compound & space group & functional & remark & result \\
\hline
BiMn2Rh2Sb & P-4m2 & PBEsol+SOC & - & N(E) within ~0.4 eV of EF 0.693 states/eV per atom; largest atomic spin magnetic moment 3.714 μ_B; maximum absolute site-resolved orbital moment m_orb 0.045 μ_B \\
CuGaMgRh & F-43m & DFT-PBEsol & without LO-TO splitting & highest phonon wavenumber at q = 0 (without LO–TO splitting) 309 1/cm \\